Simulation summary

r2SCAN meta-GGA gives an H atom (of a hydroxyl; nearest O at 0.993 and 1.77 Å; its O has Ga at 1.93 Å (which has 5 O), In at 2.12 Å (5 O)) at interstitial H (charge +1; as a hydroxyl; nearest metals Ga at 2.4 Å, In at 2.6 Å, In at 2.6 Å, In at 2.9 Å and In at 3.2 Å) in amorphous ternary oxide containing indium and gallium in a mole ratio of 1 to 1 (remark: such values missed their lab check, which had only other elements; a learned potential made the glass) a ²H quadrupole coupling constant C_Q of 0.212 MHz and a ηQ of 0.11.
r2SCAN meta-GGA gives an H atom (neighbours Ga at 1.61 Å (which has 3 O), Zn at 1.77 Å (3 O); nearest O at 2.62 and 2.76 Å) at an O vacancy holding one H (charge +1; as H on metal; the missing O was bonded to 2 Ga and 1 Zn; nearest metals Ga at 1.8 Å, Zn at 2.0 Å, Ga at 2.8 Å, In at 2.9 Å and In at 3.4 Å) in amorphous form of InGaZnO4 (remark: such values missed their lab check, which had only other elements; a learned potential made the glass; includes a lasting rearrangement of the glass) a ²H quadrupole coupling constant C_Q of 0.073 MHz and a ηQ of 0.34.
LAK on r²SCAN geometries predicts that an H atom (neighbours Ga at 1.56 Å (which has 3 O); nearest O at 2.71 and 2.82 Å) at an O vacancy holding one H (charge -1; as H on metal; the missing O was bonded to 1 Ga and 3 Zn; nearest metals Ga at 1.7 Å, Zn at 2.0 Å, Zn at 2.5 Å, Zn at 2.6 Å and Zn at 3.3 Å) in amorphous 1:1:4 indium-gallium-zinc oxide (remark: such values missed their lab check, which had only other elements; a learned potential made the glass; it may ionize in a larger cell; metals trap two of the electrons, and in HSE06 such forms are almost never as stable as charge +1; includes a lasting rearrangement of the glass) has a ²H quadrupole coupling constant C_Q of 0.080 MHz and a ηQ of 0.09.
r2SCAN meta-GGA predicts that an H atom (of a hydroxyl; nearest O at 0.981 and 1.85 Å; its O has Ga at 1.92 Å (which has 4 O), Ga at 2.06 Å (5 O)) at interstitial H (charge -1; as a hydroxyl; nearest metals Ga at 2.4 Å, Ga at 2.5 Å, Ga at 2.5 Å, Ga at 2.6 Å and Ga at 2.9 Å) in amorphous form of Ga2O3 (remark: such values missed their lab check, which had only other elements; a learned potential made the glass; metals trap two of the electrons, and in HSE06 such forms are almost never as stable as charge +1) has a ²H quadrupole coupling constant C_Q of 0.240 MHz and a ηQ of 0.05.
r2SCAN meta-GGA gives an H atom (of a hydroxyl; nearest O at 0.990 and 1.75 Å; its O has In at 2.11 Å (which has 5 O), In at 2.15 Å (5 O)) at interstitial H (charge +1; as a hydroxyl; nearest metals In at 2.6 Å, In at 2.6 Å, In at 2.7 Å, In at 3.2 Å and In at 3.5 Å) in amorphous 4:1:1 indium-gallium-zinc oxide (remark: such values missed their lab check, which had only other elements; a learned potential made the glass; the structure isn't a minimum in HSE06) a ²H quadrupole coupling constant C_Q of 0.216 MHz and a ηQ of 0.04.
HSE06 on r²SCAN geometries gives an H atom (neighbours In at 1.85 Å (which has 4 O), Zn at 1.91 Å (4 O); nearest O at 2.56 and 2.57 Å) at interstitial H (charge -1; as H on metal; nearest metals In at 1.9 Å, Zn at 1.9 Å, Zn at 3.0 Å, In at 3.1 Å and In at 3.3 Å) in amorphous In-Ga-Zn oxide (In:Ga:Zn = 5:1:6) (remark: such values missed their lab check, which had only other elements; a learned potential made the glass; usually not the lowest form at this charge) a ²H quadrupole coupling constant C_Q of 0.049 MHz and a ηQ of 0.28.
r2SCAN meta-GGA gives an H atom (neighbours In at 1.88 Å (which has 4 O), In at 2.00 Å (5 O); nearest O at 2.78 and 2.88 Å) at an O vacancy holding one H (charge +1; as H on metal; the missing O was bonded to 3 In; nearest metals In at 2.0 Å, In at 2.1 Å, In at 2.8 Å, In at 3.3 Å and In at 3.7 Å) in amorphous ternary oxide containing indium and zinc in a mole ratio of 2 to 1 (remark: such values missed their lab check, which had only other elements; a learned potential made the glass) a ²H quadrupole coupling constant C_Q of 0.066 MHz and a ηQ of 0.03.
HSE06 on r²SCAN geometries gives an H atom (of a hydroxyl; nearest O at 0.995 and 1.82 Å; its O has In at 2.23 Å (which has 5 O), In at 2.26 Å (6 O), In at 2.31 Å (5 O)) at interstitial H (charge +1; as a hydroxyl; nearest metals In at 2.6 Å, In at 2.6 Å, In at 2.7 Å, Ga at 2.8 Å and In at 3.0 Å) in amorphous 4:2:3 indium-gallium-zinc oxide (remark: such values missed their lab check, which had only other elements; a learned potential made the glass) a ²H quadrupole coupling constant C_Q of 0.208 MHz and a ηQ of 0.06.